Computed values

1. Al(C2H5)3 + NH2 → Al(C2H4)(C2H5)2 + NH3 (abstraction, gas phase): ωB97X-D3(BJ) Hirshfeld charge of Al in the first product 0.48 e, d(N–H) of the new bond in the second product 1.01 Å, Mayer bond order between the newly bonded N and H atoms in the second product 1.00, N Hirshfeld charge (product 2) -0.33 e
2. homogeneous gas-phase abstraction Al(CH3CH(CH3)O)(CH3)2 + NH2 ⟶ Al(CH3CH(CH2)O)(CH3)2 + NH3: ωB97X-D3(BJ) Hirshfeld charge of Al in the first product 0.60 e, d(N–H) of the new bond in the second product 1.01 Å, Mayer bond order between the newly bonded N and H atoms in the second product 1.00, N Hirshfeld charge (product 2) -0.33 e